DFT results

Task: estimate the DFT (r2SCAN) result for BaPdAl3 intermetallic in I4mm.
Answer: reflectance (450 nm) 51 %, reflectance (550 nm) 56 %, reflectance (633 nm) 66 % and reflectance (650 nm) 67 %

Task: estimate the DFT (r2SCAN) result for Ca4CuAl3 intermetallic in Pmm2.
Answer: reflectance (450 nm) 59 %, reflectance (550 nm) 57 %, reflectance (633 nm) 60 % and reflectance (650 nm) 62 %